Calculated properties

PBEsol gives TiVO4 (I-4m2) (+2.25% biaxial strain in the (110) plane) a volume of 11.2 Å³ per atom.

rSCAN gives KTaO3 (Pm-3m) (+1% biaxial strain in the (001) plane) a calculated band gap of 2.52 eV. Experiment gives KTaO3 (Pm-3m) a band gap of 3.6 eV (n-type).

PBEsol predicts that tetragonal OsTcO6 (P4/mmm) has a volume of 13.0 Å³ per atom.

PBE predicts that orthorhombic Ba2SnTiO6 (Amm2) has a density of 6.349 g/cm³, a mean distance to the nearest neighbour of 2.140 Å, a lattice constant a of 8.124 Å, a lattice constant b of 5.863 Å, a lattice constant c of 5.900 Å and a mean distance from the Sn site to its 6 nearest neighbours of 2.088 Å.

r2SCAN predicts that cubic manganese(II) sulfide (Fm-3m) (at 2 GPa) has a density of states within about 0.2 eV of the Fermi level of 0.366 states/eV per atom, a mean Fermi velocity of 6.621 10⁵ m/s, a spin polarisation near the Fermi level of 12.66 % and a largest spin moment on one atom of 4.212 μB. In the lab, MnS (α, Fm-3m) at ambient pressure shows an ordered moment of 5 μB (for Mn, 4.2 K).

r2SCAN predicts that 1T-manganese ditelluride has a density of states within about 0.2 eV of the Fermi level of 0.382 states/eV per atom, a mean Fermi velocity of 6.463 10⁵ m/s, a spin polarisation near the Fermi level of 66.11 % and a largest spin moment on one atom of 3.470 μB. As measured, MnTe2 (cubic, Pa-3) has an ordered moment of 5 μB (for Mn, 4.2 K).

PBE gives Zr4Mo5Fe3 (C2/m) (-1% uniaxial strain along [010]) a density of states within about 0.4 eV of the Fermi level of 0.947 states/eV per atom, a spin polarisation near the Fermi level of 7.33 %, a largest spin moment on one atom of 1.734 μB, an energy relative to the unstrained cell of 0.916 meV/atom and a uniaxial stress, positive in tension of -1.673 GPa.

r2SCAN gives hexagonal KMnCO3F (P-6m2) (remark: not the ground state) a formation energy of -2.07 eV per atom.